DFT results

Mn2Te3O8 in C2/c / r2SCANh / net magnetic moment μ 0.0 μ_B/atom
CsHgHF6 in #8 / r2SCAN meta-GGA / elastic shear modulus 8 GPa / Young's modulus of elasticity 20 GPa
rhombohedral lanthanum oxyfluoride / r2SCAN meta-GGA / calculated density 6.05 g cm⁻³ / energy relative to competing phases -58 meV per atom / E_coh per atom 6.70 eV per atom [observed: LaOF (phase not stated): density = 6.02 g/cm³]
Pt2Ge in #139, (1 0 1) slab / r2SCAN meta-GGA / vacuum work function 5.1 eV